Relaxed structures from a DFT study of the reaction Si-H* + Si2Cl6 → Si-Si(SiCl3)Cl2* + HCl (ligand exchange on a hydrogen-ended surface; SiCl3 = trichlorosilyl) on Si(110), with one H on each top Si atom

They can include metastable forms, forms that only their symmetry keeps from distorting, and reference structures, such as a clean host or a free molecule. Many lattices were held, and may come from another functional. Learned potentials proposed many of the starting structures, and made any amorphous part.

A slab (6 Cl, 24 H and 62 Si atoms), relaxed in r2SCAN+rVV10 with the first 24 atoms held:
92
Lattice="11.531 0 0 0 10.8715 0 0 0 30" pbc="T T F"
H 0 0.874 6
H 3.844 0.874 6
H 7.687 0.874 6
H 1.922 3.203 6
H 5.766 3.203 6
H 9.609 3.203 6
H 0 6.31 6
H 3.844 6.31 6
H 7.687 6.31 6
H 1.922 8.639 6
H 5.766 8.639 6
H 9.609 8.639 6
Si 0 0 7.214
Si 3.844 0 7.214
Si 7.687 0 7.214
Si 1.922 4.077 7.214
Si 5.766 4.077 7.214
Si 9.609 4.077 7.214
Si 0 5.436 7.214
Si 3.844 5.436 7.214
Si 7.687 5.436 7.214
Si 1.922 9.513 7.214
Si 5.766 9.513 7.214
Si 9.609 9.513 7.214
Si 0.001 1.362 9.124
Si 3.845 1.36 9.128
Si 7.688 1.36 9.128
Si 1.923 2.718 9.128
Si 5.767 2.718 9.127
Si 9.609 2.717 9.128
Si 0.001 6.795 9.126
Si 3.846 6.794 9.128
Si 7.687 6.795 9.125
Si 1.923 8.152 9.125
Si 5.767 8.154 9.128
Si 9.61 8.152 9.125
Si 0.001 0.002 11.039
Si 3.845 0.001 11.046
Si 7.689 0.001 11.047
Si 1.924 4.075 11.047
Si 5.768 4.074 11.047
Si 9.61 4.075 11.047
Si 0.002 5.432 11.041
Si 3.846 5.434 11.047
Si 7.689 5.434 11.041
Si 1.923 9.515 11.038
Si 5.766 9.515 11.047
Si 9.61 9.515 11.038
Si 0.001 1.358 12.958
Si 3.845 1.356 12.968
Si 7.692 1.356 12.971
Si 1.924 2.716 12.967
Si 5.767 2.714 12.967
Si 9.612 2.721 12.971
Si 0.004 6.796 12.953
Si 3.845 6.797 12.963
Si 7.689 6.797 12.954
Si 1.924 8.157 12.953
Si 5.768 8.155 12.965
Si 9.613 8.153 12.952
Si 1.92 4.089 14.873
Si 5.764 4.088 14.87
Si 9.611 4.099 14.878
Si 0.004 5.438 14.866
Si 3.842 5.431 14.874
Si 7.682 5.433 14.862
Si 1.926 9.516 14.865
Si 5.772 9.518 14.88
Si 9.62 9.513 14.864
Si 0.005 10.861 14.866
Si 3.848 10.858 14.877
Si 7.697 10.855 14.88
H 3.842 0.858 16.092
H 7.702 0.86 16.092
H 11.524 0.886 16.061
H 1.917 3.221 16.091
H 5.77 3.222 16.089
H 9.612 3.234 16.098
H 0.016 6.324 16.069
H 3.841 6.301 16.09
H 7.662 6.318 16.065
H 1.93 8.619 16.057
H 5.773 8.644 16.094
H 9.633 8.614 16.058
Cl 9.439 6.609 18.445
Cl 1.024 10.365 18.582
Cl 1.6 7.105 18.747
Cl 8.84 9.854 18.82
Si 9.827 8.247 19.582
Si 0.614 8.659 19.609
Cl 9.172 7.901 21.475
Cl 1.258 8.874 21.524

A slab (6 Cl, 24 H and 62 Si atoms), relaxed in r2SCAN+rVV10 with the first 24 atoms held:
92
Lattice="11.531 0 0 0 10.8715 0 0 0 30" pbc="T T F"
H 0 0.874 6
H 3.844 0.874 6
H 7.687 0.874 6
H 1.922 3.203 6
H 5.766 3.203 6
H 9.609 3.203 6
H 0 6.31 6
H 3.844 6.31 6
H 7.687 6.31 6
H 1.922 8.639 6
H 5.766 8.639 6
H 9.609 8.639 6
Si 0 0 7.214
Si 3.844 0 7.214
Si 7.687 0 7.214
Si 1.922 4.077 7.214
Si 5.766 4.077 7.214
Si 9.609 4.077 7.214
Si 0 5.436 7.214
Si 3.844 5.436 7.214
Si 7.687 5.436 7.214
Si 1.922 9.513 7.214
Si 5.766 9.513 7.214
Si 9.609 9.513 7.214
Si 3.845 1.361 9.129
Si 7.689 1.355 9.124
Si 11.528 1.359 9.121
Si 1.92 2.719 9.131
Si 5.769 2.719 9.13
Si 9.607 2.716 9.12
Si 3.846 6.797 9.123
Si 7.687 6.799 9.126
Si 11.529 6.798 9.124
Si 1.922 8.149 9.118
Si 5.765 8.154 9.125
Si 9.609 8.158 9.151
Si 1.924 4.091 11.042
Si 5.769 4.085 11.046
Si 9.606 4.083 11.025
Si 3.847 5.442 11.041
Si 7.693 5.448 11.046
Si 11.524 5.442 11.039
Si 1.921 9.506 11.028
Si 5.762 9.505 11.046
Si 0.002 10.865 11.031
Si 3.84 10.867 11.043
Si 7.684 10.858 11.035
Si 9.61 9.505 11.101
Si 0.012 1.39 12.91
Si 7.682 1.359 12.928
Si 9.603 2.714 12.924
Si 1.918 8.147 12.941
Si 3.836 1.357 12.959
Si 1.93 2.742 12.963
Si 5.756 2.711 12.953
Si -0.001 6.782 12.972
Si 3.842 6.793 12.965
Si 7.688 6.786 12.987
Si 5.767 8.147 12.967
Si 9.616 8.148 13.065
Si 0.048 0.068 14.829
Si 1.922 9.53 14.829
Si 7.671 0.03 14.86
Si 9.593 4.036 14.851
Si 1.912 4.09 14.893
Si 5.739 4.06 14.87
Si 3.835 5.429 14.878
Si 7.671 5.374 14.862
Si 11.497 5.398 14.866
Si 5.775 9.52 14.869
Si 3.85 10.86 14.87
Si 9.649 9.612 14.965
H 0.1 0.963 16.021
H 7.589 0.961 16.019
H 9.601 3.114 16.022
H 1.888 8.622 16.012
H 3.834 0.855 16.087
H 1.925 3.205 16.096
H 5.734 3.19 16.084
H 7.667 6.242 16.071
H 3.854 6.305 16.089
H 11.431 6.302 16.051
H 5.783 8.655 16.087
Si 9.827 9.173 17.3
Cl 9.37 0.148 18.12
Cl 8.413 7.862 18.069
Cl 1.248 7.041 18.365
Cl 1.522 10.341 18.484
H 9.435 5.724 18.59
Si 0.218 8.777 18.641
Cl 9.799 4.499 18.737
Cl 11.018 8.74 20.542

A slab (6 Cl, 24 H and 62 Si atoms), relaxed in r2SCAN+rVV10 with the first 24 atoms held:
92
Lattice="11.531 0 0 0 10.8715 0 0 0 30" pbc="T T F"
H 0 0.874 6
H 3.844 0.874 6
H 7.687 0.874 6
H 1.922 3.203 6
H 5.766 3.203 6
H 9.609 3.203 6
H 0 6.309 6
H 3.844 6.309 6
H 7.687 6.309 6
H 1.922 8.639 6
H 5.766 8.639 6
H 9.609 8.639 6
Si 0 0 7.214
Si 3.844 0 7.214
Si 7.687 0 7.214
Si 1.922 4.077 7.214
Si 5.766 4.077 7.214
Si 9.609 4.077 7.214
Si 0 5.436 7.214
Si 3.844 5.436 7.214
Si 7.687 5.436 7.214
Si 1.922 9.513 7.214
Si 5.766 9.513 7.214
Si 9.609 9.513 7.214
Si 0 1.359 9.128
Si 3.843 1.361 9.124
Si 7.688 1.36 9.124
Si 1.921 2.718 9.127
Si 5.765 2.718 9.126
Si 9.61 2.717 9.126
Si 0 6.794 9.128
Si 3.842 6.795 9.126
Si 7.688 6.795 9.126
Si 1.921 8.152 9.126
Si 5.765 8.151 9.125
Si 9.61 8.153 9.127
Si 1.919 4.077 11.045
Si 5.764 4.081 11.042
Si 9.611 4.077 11.043
Si -0.001 5.439 11.05
Si 3.84 5.436 11.044
Si 7.689 5.436 11.044
Si 1.921 9.511 11.044
Si 5.766 9.512 11.04
Si 9.611 9.511 11.046
Si 0 10.87 11.048
Si 3.843 10.868 11.037
Si 7.688 10.868 11.036
Si 3.845 1.361 12.95
Si 7.686 1.36 12.946
Si 0 1.354 12.971
Si 1.921 2.716 12.962
Si 5.765 2.719 12.956
Si 9.61 2.715 12.957
Si 3.841 6.795 12.963
Si 7.689 6.795 12.962
Si 11.529 6.794 12.975
Si 5.765 8.148 12.955
Si 1.92 8.157 12.967
Si 9.608 8.159 12.971
Si 1.925 4.079 14.872
Si 5.764 4.083 14.868
Si 9.601 4.077 14.868
Si 3.843 5.426 14.87
Si 7.685 5.425 14.869
Si 11.528 5.416 14.882
Si 1.931 9.526 14.877
Si 5.768 9.518 14.859
Si 9.603 9.528 14.884
Si 0.002 10.861 14.889
Si 3.854 10.866 14.856
Si 7.679 10.87 14.854
H 7.644 0.897 16.046
H 0.003 0.875 16.097
H 3.883 0.883 16.054
H 1.938 3.197 16.078
H 5.763 3.211 16.082
H 9.582 3.19 16.07
H 3.845 6.295 16.086
H 7.687 6.294 16.085
H 11.525 6.287 16.099
H 1.957 8.639 16.079
H 9.584 8.646 16.089
H 5.769 8.654 16.079
Cl 9.11 0.284 18.482
Cl 2.459 1.213 18.528
Cl 11.38 3.258 18.547
Cl 0.189 9.122 18.554
Si 0.731 1.685 19.487
Si 10.821 10.695 19.477
Cl 1.155 2.22 21.401
Cl 10.364 10.17 21.386

A slab (6 Cl, 24 H and 62 Si atoms), relaxed in r2SCAN+rVV10 with the first 24 atoms held:
92
Lattice="11.531 0 0 0 10.8715 0 0 0 30" pbc="T T F"
H 0 0.874 6
H 3.844 0.874 6
H 7.687 0.874 6
H 1.922 3.203 6
H 5.766 3.203 6
H 9.609 3.203 6
H 0 6.309 6
H 3.844 6.309 6
H 7.687 6.309 6
H 1.922 8.639 6
H 5.766 8.639 6
H 9.609 8.639 6
Si 0 0 7.214
Si 3.844 0 7.214
Si 7.687 0 7.214
Si 1.922 4.077 7.214
Si 5.766 4.077 7.214
Si 9.609 4.077 7.214
Si 0 5.436 7.214
Si 3.844 5.436 7.214
Si 7.687 5.436 7.214
Si 1.922 9.513 7.214
Si 5.766 9.513 7.214
Si 9.609 9.513 7.214
Si 0 1.359 9.127
Si 3.844 1.36 9.126
Si 7.688 1.359 9.127
Si 1.922 2.717 9.127
Si 5.766 2.717 9.125
Si 9.609 2.717 9.128
Si -0.001 6.796 9.125
Si 3.843 6.795 9.127
Si 7.688 6.796 9.126
Si 1.921 8.153 9.128
Si 5.766 8.153 9.125
Si 9.609 8.154 9.127
Si -0.001 0.001 11.046
Si 3.844 0 11.043
Si 7.688 0.001 11.047
Si 1.921 4.077 11.043
Si 5.766 4.077 11.041
Si 9.608 4.075 11.047
Si 3.843 5.434 11.044
Si 7.687 5.434 11.042
Si 11.53 5.434 11.04
Si 1.922 9.514 11.044
Si 5.767 9.514 11.04
Si 9.609 9.513 11.044
Si 3.843 1.362 12.959
Si 7.687 1.357 12.97
Si 11.529 1.361 12.965
Si 1.921 2.717 12.961
Si 5.767 2.719 12.959
Si 9.607 2.721 12.971
Si 0 6.796 12.955
Si 3.843 6.795 12.961
Si 7.687 6.792 12.96
Si 1.921 8.153 12.961
Si 5.765 8.152 12.954
Si 9.608 8.152 12.96
Si 1.924 4.085 14.868
Si 5.765 4.086 14.868
Si 9.612 4.093 14.88
Si 0.006 5.43 14.862
Si 3.845 5.428 14.871
Si 7.687 5.432 14.875
Si 1.919 9.521 14.87
Si 5.756 9.519 14.861
Si 9.609 9.515 14.872
Si 3.84 10.865 14.866
Si 7.684 10.853 14.88
Si 11.528 10.861 14.872
H 3.844 0.862 16.083
H 7.681 0.851 16.097
H 11.527 0.86 16.087
H 1.92 3.216 16.084
H 5.753 3.198 16.07
H 9.617 3.218 16.092
H 0.023 6.316 16.064
H 3.845 6.299 16.087
H 7.685 6.322 16.075
H 5.729 8.631 16.061
H 9.62 8.635 16.079
H 1.923 8.65 16.085
Cl 7.355 4.134 18.542
Cl 7.354 8.408 18.463
Cl 10.306 6.899 18.689
Si 8.566 7.3 19.661
Si 7.528 5.289 20.207
Cl 5.681 5.66 20.97
Cl 8.956 8.333 21.368
Cl 8.659 4.318 21.589

A slab (6 Cl, 24 H and 62 Si atoms), relaxed in r2SCAN+rVV10 with the first 24 atoms held:
92
Lattice="11.531 0 0 0 10.8715 0 0 0 30" pbc="T T F"
H 0 0.874 6
H 3.844 0.874 6
H 7.687 0.874 6
H 1.922 3.203 6
H 5.766 3.203 6
H 9.609 3.203 6
H 0 6.31 6
H 3.844 6.31 6
H 7.687 6.31 6
H 1.922 8.639 6
H 5.766 8.639 6
H 9.609 8.639 6
Si 0 0 7.214
Si 3.844 0 7.214
Si 7.687 0 7.214
Si 1.922 4.077 7.214
Si 5.766 4.077 7.214
Si 9.609 4.077 7.214
Si 0 5.436 7.214
Si 3.844 5.436 7.214
Si 7.687 5.436 7.214
Si 1.922 9.513 7.214
Si 5.766 9.513 7.214
Si 9.609 9.513 7.214
Si 0 1.361 9.127
Si 3.844 1.36 9.126
Si 7.687 1.36 9.127
Si 1.922 2.718 9.127
Si 5.765 2.717 9.126
Si 9.609 2.718 9.129
Si 0.001 6.795 9.126
Si 3.844 6.795 9.128
Si 7.687 6.795 9.126
Si 1.922 8.153 9.128
Si 5.766 8.154 9.127
Si 9.61 8.151 9.122
Si 0 0.002 11.045
Si 3.844 0.001 11.044
Si 7.688 0.002 11.045
Si 1.922 4.075 11.046
Si 5.765 4.075 11.045
Si 9.609 4.075 11.049
Si 0 5.433 11.042
Si 3.844 5.434 11.046
Si 7.686 5.433 11.042
Si 1.922 9.515 11.044
Si 5.766 9.515 11.045
Si 9.61 9.516 11.033
Si 9.608 8.153 12.942
Si 3.844 1.358 12.964
Si 7.69 1.357 12.969
Si 11.529 1.356 12.97
Si 1.921 2.715 12.966
Si 5.767 2.715 12.964
Si 9.61 2.721 12.975
Si -0.001 6.796 12.954
Si 3.844 6.796 12.962
Si 7.685 6.797 12.955
Si 1.921 8.154 12.96
Si 5.765 8.156 12.962
Si 1.92 4.089 14.869
Si 5.766 4.088 14.869
Si 9.609 4.101 14.881
Si 0.004 5.438 14.868
Si 3.843 5.428 14.871
Si 7.682 5.437 14.869
Si 1.924 9.515 14.873
Si 5.764 9.519 14.875
Si 9.609 9.508 14.855
Si 3.843 10.861 14.872
Si 7.69 10.854 14.877
Si 11.529 10.852 14.878
H 9.609 8.589 16.031
H 3.839 0.862 16.086
H 7.699 0.859 16.088
H 11.521 0.856 16.089
H 1.916 3.221 16.087
H 5.77 3.218 16.085
H 9.609 3.234 16.1
H 0.021 6.322 16.073
H 3.844 6.298 16.086
H 7.665 6.319 16.074
H 1.933 8.637 16.083
H 5.759 8.641 16.086
Cl 9.601 6.529 18.547
Cl 11.342 9.364 18.538
Cl 8.007 9.449 18.573
Si 9.657 8.447 19.217
Si 9.68 8.442 21.541
Cl 11.313 7.425 22.196
Cl 7.994 7.542 22.231
Cl 9.755 10.362 22.208

A slab (5 Cl, 23 H and 62 Si atoms), relaxed in r2SCAN+rVV10 with the first 24 atoms held:
90
Lattice="11.531 0 0 0 10.8715 0 0 0 30" pbc="T T F"
H 0 0.874 6
H 3.844 0.874 6
H 7.687 0.874 6
H 1.922 3.203 6
H 5.766 3.203 6
H 9.609 3.203 6
H 0 6.309 6
H 3.844 6.309 6
H 7.687 6.309 6
H 1.922 8.639 6
H 5.766 8.639 6
H 9.609 8.639 6
Si 0 0 7.214
Si 3.844 0 7.214
Si 7.687 0 7.214
Si 1.922 4.077 7.214
Si 5.766 4.077 7.214
Si 9.609 4.077 7.214
Si 0 5.436 7.214
Si 3.844 5.436 7.214
Si 7.687 5.436 7.214
Si 1.922 9.513 7.214
Si 5.766 9.513 7.214
Si 9.609 9.513 7.214
Si 3.845 1.363 9.123
Si 7.69 1.356 9.128
Si 11.526 1.358 9.123
Si 1.918 2.716 9.124
Si 5.769 2.718 9.129
Si 9.608 2.718 9.126
Si 3.844 6.796 9.124
Si 7.69 6.796 9.126
Si 11.528 6.799 9.12
Si 5.768 8.149 9.118
Si 1.921 8.152 9.124
Si 9.608 8.159 9.149
Si 1.917 4.083 11.036
Si 5.766 4.083 11.045
Si 9.606 4.079 11.043
Si 3.841 5.436 11.04
Si 7.69 5.443 11.047
Si 11.523 5.442 11.032
Si 1.924 9.514 11.037
Si 5.77 9.51 11.026
Si 3.85 10.865 11.031
Si 7.691 10.869 11.047
Si 11.527 10.864 11.035
Si 9.608 9.503 11.098
Si 3.848 1.354 12.942
Si 11.526 1.364 12.933
Si 1.93 2.701 12.934
Si 5.759 8.155 12.938
Si 7.684 1.365 12.956
Si 5.764 2.722 12.96
Si 9.607 2.727 12.965
Si 0.008 6.791 12.956
Si 3.841 6.793 12.959
Si 7.679 6.793 12.976
Si 1.922 8.157 12.955
Si 9.608 8.14 13.054
Si 0.005 0.02 14.85
Si 1.95 4.045 14.843
Si 0.05 5.395 14.83
Si 5.737 9.518 14.84
Si 3.828 -0.001 14.856
Si 7.651 0.014 14.876
Si 5.77 4.08 14.877
Si 9.626 4.101 14.875
Si 3.848 5.418 14.865
Si 7.689 5.425 14.881
Si 1.91 9.523 14.863
Si 9.598 9.562 14.979
H 0.035 0.943 16.02
H 0.145 6.287 16.013
H 5.677 8.603 16.011
H 3.839 0.869 16.071
H 7.616 0.905 16.074
H 1.939 3.179 16.061
H 5.76 3.203 16.087
H 9.627 3.222 16.081
H 3.822 6.281 16.085
H 7.677 6.312 16.085
H 1.904 8.64 16.067
Si 9.512 8.97 17.291
Cl 10.239 7.168 17.961
Cl 7.576 9.075 18.001
Cl 9.886 1.525 18.453
Cl 1.083 10.491 18.541
Si 10.58 10.498 18.731
Cl 10.132 9.931 20.635

A slab (5 Cl, 23 H and 62 Si atoms), relaxed in r2SCAN+rVV10 with the first 24 atoms held:
90
Lattice="11.531 0 0 0 10.8715 0 0 0 30" pbc="T T F"
H 0 0.874 6
H 3.844 0.874 6
H 7.687 0.874 6
H 1.922 3.203 6
H 5.766 3.203 6
H 9.609 3.203 6
H 0 6.309 6
H 3.844 6.309 6
H 7.687 6.309 6
H 1.922 8.639 6
H 5.766 8.639 6
H 9.609 8.639 6
Si 0 0 7.214
Si 3.844 0 7.214
Si 7.687 0 7.214
Si 1.922 4.077 7.214
Si 5.766 4.077 7.214
Si 9.609 4.077 7.214
Si 0 5.436 7.214
Si 3.844 5.436 7.214
Si 7.687 5.436 7.214
Si 1.922 9.513 7.214
Si 5.766 9.513 7.214
Si 9.609 9.513 7.214
Si 3.843 1.363 9.123
Si 7.692 1.358 9.124
Si 11.527 1.357 9.127
Si 1.918 2.718 9.129
Si 5.769 2.716 9.124
Si 9.61 2.719 9.128
Si 3.844 6.796 9.124
Si 7.691 6.799 9.121
Si 11.528 6.795 9.127
Si 1.92 8.149 9.118
Si 5.766 8.152 9.122
Si 9.612 8.159 9.149
Si 1.92 4.082 11.046
Si 5.77 4.083 11.036
Si 9.612 4.078 11.045
Si 3.845 5.435 11.039
Si 7.695 5.441 11.033
Si 11.528 5.442 11.048
Si 1.918 9.511 11.026
Si 5.764 9.515 11.033
Si 3.839 10.867 11.031
Si 7.692 10.865 11.037
Si 11.528 10.869 11.047
Si 9.611 9.505 11.098
Si 3.842 1.354 12.944
Si 7.692 1.363 12.938
Si 5.759 2.704 12.936
Si 1.928 8.156 12.938
Si 5.764 8.157 12.946
Si 0.004 1.365 12.956
Si 1.925 2.721 12.962
Si 9.612 2.727 12.97
Si 0.008 6.794 12.976
Si 3.845 6.793 12.956
Si 7.678 6.793 12.954
Si 9.61 8.14 13.053
Si 5.738 4.05 14.845
Si 7.638 5.401 14.831
Si 1.951 9.518 14.84
Si 0.036 0.014 14.876
Si 7.681 0.013 14.853
Si 1.918 4.082 14.877
Si 9.592 4.105 14.879
Si 0 5.427 14.882
Si 3.839 5.422 14.864
Si 5.775 9.516 14.858
Si 3.861 10.868 14.856
Si 9.623 9.559 14.98
H 7.645 0.932 16.027
H 7.546 6.297 16.012
H 2.011 8.603 16.012
H 0.071 0.908 16.071
H 3.854 0.863 16.073
H 1.931 3.207 16.088
H 5.747 3.182 16.062
H 9.587 3.23 16.089
H 0.015 6.316 16.084
H 3.862 6.288 16.081
H 5.776 8.626 16.056
Si 9.716 8.955 17.29
Cl 9.056 7.122 17.948
Cl 0.113 9.129 18.008
Cl 9.277 1.486 18.477
Cl 6.572 10.413 18.523
Si 8.604 10.447 18.731
Cl 9.042 9.864 20.632

A slab (5 Cl, 23 H and 62 Si atoms), relaxed in r2SCAN+rVV10 with the first 24 atoms held:
90
Lattice="11.531 0 0 0 10.8715 0 0 0 30" pbc="T T F"
H 0 0.874 6
H 3.844 0.874 6
H 7.687 0.874 6
H 1.922 3.203 6
H 5.766 3.203 6
H 9.609 3.203 6
H 0 6.31 6
H 3.844 6.31 6
H 7.687 6.31 6
H 1.922 8.639 6
H 5.766 8.639 6
H 9.609 8.639 6
Si 0 0 7.214
Si 3.844 0 7.214
Si 7.687 0 7.214
Si 1.922 4.077 7.214
Si 5.766 4.077 7.214
Si 9.609 4.077 7.214
Si 0 5.436 7.214
Si 3.844 5.436 7.214
Si 7.687 5.436 7.214
Si 1.922 9.513 7.214
Si 5.766 9.513 7.214
Si 9.609 9.513 7.214
Si 3.842 1.362 9.124
Si 7.691 1.358 9.122
Si 11.529 1.355 9.131
Si 1.918 2.718 9.13
Si 5.767 2.716 9.126
Si 9.611 2.716 9.124
Si 3.841 6.794 9.126
Si 7.691 6.801 9.119
Si 11.53 6.798 9.126
Si 1.921 8.152 9.121
Si 5.764 8.151 9.123
Si 9.611 8.16 9.147
Si 3.843 0 11.037
Si 1.914 4.078 11.05
Si 5.767 4.085 11.038
Si 9.614 4.076 11.037
Si 3.84 5.434 11.043
Si 7.693 5.437 11.025
Si 11.526 5.444 11.045
Si 1.922 9.512 11.034
Si 5.763 9.512 11.036
Si 7.688 10.865 11.032
Si 9.611 9.507 11.094
Si 0 10.867 11.054
Si 3.848 1.372 12.945
Si 7.686 1.368 12.925
Si 7.682 6.789 12.94
Si 1.923 8.152 12.946
Si -0.001 1.346 12.977
Si 1.919 2.716 12.968
Si 5.767 2.729 12.955
Si 9.613 2.715 12.952
Si 0.003 6.789 12.977
Si 3.843 6.793 12.96
Si 9.605 8.141 13.042
Si 5.764 8.152 12.952
Si 3.844 0.008 14.847
Si 7.661 0.032 14.843
Si 7.687 5.417 14.831
Si 1.944 9.516 14.849
Si 5.761 9.535 14.848
Si 1.931 4.078 14.881
Si 5.763 4.087 14.875
Si 9.608 4.075 14.864
Si 0.004 5.409 14.875
Si 3.845 5.432 14.875
Si 0.008 10.85 14.903
Si 9.575 9.539 14.975
H 7.604 0.96 16.005
H 7.689 6.362 15.984
H 2.039 8.612 16.027
H 0.038 0.86 16.108
H 3.842 0.869 16.068
H 1.937 3.205 16.093
H 5.772 3.215 16.088
H 9.592 3.181 16.06
H 3.846 6.305 16.087
H 11.528 6.291 16.079
H 5.771 8.675 16.067
Si 9.597 8.883 17.284
Cl 0.003 8.569 17.93
Cl 8.96 10.608 18.231
Cl 9.262 5.367 18.302
Cl 6.476 7.19 18.436
Si 8.509 7.243 18.603
Cl 8.945 7.761 20.525

A slab (5 Cl, 23 H and 62 Si atoms), relaxed in r2SCAN+rVV10 with the first 24 atoms held:
90
Lattice="11.531 0 0 0 10.8715 0 0 0 30" pbc="T T F"
H 0 0.874 6
H 3.844 0.874 6
H 7.687 0.874 6
H 1.922 3.203 6
H 5.766 3.203 6
H 9.609 3.203 6
H 0 6.31 6
H 3.844 6.31 6
H 7.687 6.31 6
H 1.922 8.639 6
H 5.766 8.639 6
H 9.609 8.639 6
Si 0 0 7.214
Si 3.844 0 7.214
Si 7.687 0 7.214
Si 1.922 4.077 7.214
Si 5.766 4.077 7.214
Si 9.609 4.077 7.214
Si 0 5.436 7.214
Si 3.844 5.436 7.214
Si 7.687 5.436 7.214
Si 1.922 9.513 7.214
Si 5.766 9.513 7.214
Si 9.609 9.513 7.214
Si 3.844 1.362 9.126
Si 7.69 1.355 9.126
Si 11.527 1.359 9.122
Si 1.92 2.718 9.13
Si 5.769 2.718 9.127
Si 9.608 2.717 9.125
Si 3.846 6.795 9.124
Si 7.688 6.8 9.123
Si 11.528 6.797 9.123
Si 1.921 8.147 9.116
Si 5.765 8.154 9.125
Si 9.61 8.159 9.15
Si 1.925 4.087 11.044
Si 5.77 4.08 11.043
Si 9.606 4.081 11.037
Si 3.848 5.439 11.041
Si 7.692 5.446 11.039
Si 11.526 5.439 11.039
Si 1.919 9.509 11.024
Si 5.762 9.51 11.044
Si -0.001 10.868 11.035
Si 3.838 10.867 11.038
Si 7.688 10.861 11.038
Si 9.61 9.505 11.099
Si 7.688 1.347 12.944
Si 0.007 1.386 12.923
Si 5.758 2.699 12.946
Si 9.601 2.716 12.948
Si 1.921 8.153 12.935
Si 3.836 1.352 12.955
Si 1.927 2.736 12.965
Si 0.003 6.789 12.963
Si 3.843 6.795 12.961
Si 7.684 6.792 12.969
Si 5.765 8.153 12.963
Si 9.616 8.146 13.058
Si 0.038 0.053 14.837
Si 7.648 5.388 14.843
Si 1.925 9.531 14.826
Si 7.685 0.01 14.875
Si 1.907 4.094 14.888
Si 5.733 4.054 14.853
Si 9.587 4.071 14.862
Si 3.834 5.427 14.871
Si 11.503 5.417 14.862
Si 5.777 9.516 14.875
Si 3.854 10.859 14.868
Si 9.654 9.574 14.98
H 0.076 0.945 16.033
H 7.61 0.947 16.03
H 7.606 6.265 16.041
H 1.898 8.611 15.998
H 3.835 0.86 16.081
H 1.916 3.214 16.095
H 5.736 3.188 16.071
H 9.596 3.194 16.072
H 3.866 6.3 16.084
H 11.453 6.32 16.05
H 5.777 8.644 16.088
Si 9.885 9.031 17.301
Cl 8.72 7.507 18.043
Cl 9.227 10.78 18.195
Cl 1.42 7.079 18.329
Cl 1.573 10.396 18.415
Si 0.329 8.784 18.598
Cl 11.183 8.745 20.521
